LiCu2AgO4 [Pmm2] | DFT-HSE06 (remark: doubtful: it includes the strain energy of another functional's geometry) | energy of mixing from Cu3AgO4 and Li3AgO4 in the Pmmm structure: -69.21 meV/atom
orthorhombic Li2CuAgO4 [Pmm2, orthorhombic] | DFT-HSE06 (remark: doubtful: it includes the strain energy of another functional's geometry) | energy of mixing from Cu3AgO4 and Li3AgO4 in the Pmmm structure: -23.32 meV/atom